Calculated properties

Crystal; Symmetry; Case; Theory; Remark; Result
niobium trialuminide; I4/mmm; D0_22, constant P = −2 GPa, tension ∥ [100], other stress components relaxed, stress and strain relative to the hydrostatic reference; RPBE; -; true stress σ at a tensile strain of 13.8% 19.4 GPa
amorphous In-Zn oxide (In:Zn = 1:2); -; "In atom (bonded to 5 O; to 6 O without the defect; 2.79 Å from the defect) at an O vacancy holding one H (charge -1; as H on metal; the missing O was bonded to 3 In and 2 Zn; nearest metals In at 1.8 Å, Zn at 2.1 Å, In at 2.3 Å, In at 2.8 Å and Zn at 2.9 Å)"; r2SCAN meta-GGA; "such values missed their lab check, which had only other elements; a learned potential made the glass; it may ionize in a larger cell; metals trap two of the electrons, and in HSE06 such forms are almost never as stable as charge +1; the sign means little, as η is near 1"; "quadrupole coupling constant C_Q of ¹¹⁵In -191 MHz; EFG tensor asymmetry 0.94"
cluster of 3 Al atoms on α-cristobalite SiO2(101) terminated by 2.4 OSi(CH3)3 and 2.4 OH groups per square nanometer; -; best structure from the search, no reaction with the substrate; GGA-PBEsol; "the same calculation in r2SCAN+rVV10 missed its lab check; may include a change of the surface itself; an atom lies within the surface; includes the cost of raising sunken adatoms to the surface; rests on an intact structure that is metastable against reacting with the surface"; "Eb/n relative to isolated adatoms (positive = attractive) 0.85 eV; energy to remove one atom from the cluster as an isolated adatom 1.77 eV"
amorphous InGaZnO4 with a surface OH density of 6.9 nm⁻²; -; "band of the Hf-O stretch of O bonded to Hf and two Zn (mixed with the symmetric Zn-O stretch of O bonded to Hf and two Zn; one mode per cell) at the reacting site before the step O-H* + O-HfCl3* → (O)2HfCl2* + HCl (earlier: HfCl4 binds at O-H and loses Cl as HCl), cell area 1.2 nm²"; GGA-PBEsol; "not checked against measurements; one small patch, and a learned potential made the glass; rough, from few k-points"; integrated IR absorption intensity per cell, summed over both in-plane polarisations 240 km/mol